Simulation summary

[SOGGA] Sc2CoGa (Fm-3m) (remark: not the ground state): calculated VBM–CBM gap = 0.00 eV
[HISS] MgZrO3 (R-3), (11-20) face, d_slab = 10.7 Å: calculated VBM–CBM gap = 5.76 eV
[PBEsol] PtZnIn (F-43m), (110) face, d_slab = 10.9 Å: calculated VBM–CBM gap = 0.00 eV
[r2SCAN] ZrCuSi (Pnma), (001) face, d_slab = 3.6 Å: calculated VBM–CBM gap = 0.00 eV
[HSEsol] VGe2 (I4/mmm), (100) face, d_slab = 4.9 Å: calculated VBM–CBM gap = 0.00 eV
[HSE06] RbScO2 (I-42d), (110) face, d_slab = 4.2 Å: calculated VBM–CBM gap = 3.70 eV
[HSE06] Mg3ZrPt2 (Pmc2_1), (110) face, d_slab = 11.2 Å: calculated VBM–CBM gap = 0.00 eV
[HSE06] Sc3Zr (P-6m2), (11-20) face, d_slab = 8.1 Å: calculated VBM–CBM gap = 0.00 eV